Calculated properties

LAK on r2SCAN geometries run on amorphous InGaZnO_x (In/Ga/Zn molar ratio 5/1/6), O atom (bonded to 1 In and 2 Zn; to 2 In and 2 Zn without the defect; 3.02 Å from the defect) at an O vacancy holding two H (charge +2; as one H on metal and a hydroxyl; the missing O was bonded to 1 In, 1 Ga and 1 Zn; nearest metals Zn at 1.7 Å, Ga at 2.0 Å, In at 2.8 Å, Zn at 3.3 Å and Zn at 3.3 Å) (remark: such values missed their lab check; a learned potential made the glass) finished: ¹⁷O QCC (C_Q) = 3.40 MHz
r2SCAN ΔSCF on r2SCAN+rVV10 geometries run on unfunctionalized (10-10) face of ZnO in the wurtzite structure, surface Zn atom (bonded to 3 O, and to N of the adsorbate; 0.2 Å above the adsorbate-free surface's top heavy atom) beside the adsorbed product of the step Hf(NMe2)3* → Hf(NMe2)2* + NMe2* (earlier: Hf(NMe2)4 dissociates at its bond to NMe2), surface coverage 0.75 nm⁻² (remark: its lab check passed, but had no case like this; the product may have lower forms) finished: E_B(Zn 2p3/2) − E_B(substrate Zn 2p3/2) = 0.84 eV, initial-state part of BE(Zn 2p3/2) − BE(substrate Zn 2p3/2) = 0.84 eV, ΔBE_final(Zn 2p3/2) vs. substrate peak = 0.00 eV
rev-vdW-DF2 run on HF adsorbed on Rh(211) (remark: this method missed its lab check) finished: binding energy to the surface (negative if bound) = -0.34 eV
transition-state theory on r2SCAN+rVV10 run on organosilicate glass (SiCOH) with CH3/Si = 1 (Si22C22O33H66 model), reaction Si-CH3 + H2 → Si-H + CH4 of one molecule with one Si-CH3 bond, a single typical 1.85 Å bond between the attacked Si (bound to 3 O, 1 C) and the leaving C (bound to 3 H, 1 Si, angles to the bond 110°, 111°, 112°) (remark: not checked against measurements; the glass is a bond-switching model; other bonds change too; no tunnelling or back reaction) finished: log₁₀(k_0/s⁻¹) at 25 °C, with the zero-point term absorbed into the prefactor k_0 = 10.4, log10 of the rate constant in s⁻¹ from the pre-reaction complex at 400 °C = -12.0, log10 of the rate in s⁻¹, normalized per bond, at the equilibrium gas loading for 1 bar and 400 °C = -16.9, log₁₀(k_0/s⁻¹) at 400 °C, with the zero-point term absorbed into the prefactor k_0 = 10.5, log10 of the rate constant in s⁻¹ from the pre-reaction complex at 900 °C = -2.6, log10 of the rate in s⁻¹, normalized per bond, at the equilibrium gas loading for 1 bar and 900 °C = -7.0
rev-vdW-DF2 run on Co/Si-terminated CoSi(100) with adsorbed CH3CCH3 finished: d(C_ads–Co_surf), shortest = 2.05 angstrom, d(H_ads–Co_surf), shortest = 1.73 angstrom, d(C_ads–Si_surf), shortest = 1.89 angstrom, longest carbon-hydrogen bond length in the adsorbate = 1.19 angstrom, longest carbon-carbon bond length in the adsorbate = 1.51 angstrom
RPBE run on a single Cu adatom on Ta(110) under 3% of biaxial tension (remark: the same calculation in r2SCAN+rVV10 missed its lab check on metal adatoms) finished: energy of adsorption from the free atom (negative for stable adsorption) = -3.239 eV
LAK run on N substituting for O in a Ti3AlC(001)/monoclinic HfO2(001)/Ti3AlC(001) stack, in the m-HfO2 dielectric, 8.7 Å from the terminating plane of the electrode at interface 1, first shell of 3 Hf, density per area 7.5×10¹³ cm⁻² (remark: one site in one model; far spins add noise; not checked against measurements) finished: E_f at the electrode's E_F (N2 and O2 molecule references) = 3.02 eV
RPBE on r2SCAN geometries run on an extra La atom in amorphous TiN, relaxed from the largest voids, mean over sites (remark: the same calculation in r2SCAN missed its lab check; a learned potential made the glass; single hops understate the barrier to diffusion) finished: lowest single-hop migration barrier = 1.97 eV, solution energy at the saddle point of the lowest-barrier hop, relative to bulk La = 2.65 eV
RPBE//rev-vdW-DF2 run on NiF–NiSi(010) adsorption system (nickel/silicon surface termination, Miller indices in the b < a < c setting) (remark: the same calculation in rev-vdW-DF2 missed its lab check) finished: ΔE_f (vs. Ni(s), HF(g), H2(g)) = -0.50 eV
HSE06 run on SiO2 on Si(001) (model 2), Si atom (bonded to 5 O at 1.65 to 1.84 Å; 1.8 Å from the defect's centre; 2.3 Å into the amorphous SiO2 from the interface) at an O dangling bond (backed by one Si) (charge -1; 2.6 Å into the amorphous SiO2 from the interface) in a stack (remark: one small model of the interface) finished: ground-state intrinsic atomic orbital (IAO) charge on the silicon atom = 1.77 e
RPBE run on Ti at the Σ13 (431) symmetric tilt grain boundary about [-111] in fcc Cu, 0.98 nm² per solute atom (remark: only its sign in r2SCAN was checked against measurements) finished: Rice-Wang ΔW_sep per solute, most favorable free-surface site on either side of the fracture (< 0 embrittling) = 0.16 eV
PBEsol on r2SCAN+rVV10 geometries run on CaTiO3 perovskite, epitaxial (001) film, misfit strain -1%, Pm symmetry, a ≤ b in pseudocubic notation (remark: this method missed its lab check) finished: a-axis high-frequency permittivity ε_∞ = 6.26, bb component of the electronic dielectric tensor = 6.26, optical dielectric constant along the c axis = 6.15